TiFe2Be (space group Fm-3m) by r2SCAN => formation enthalpy 0.0 eV per atom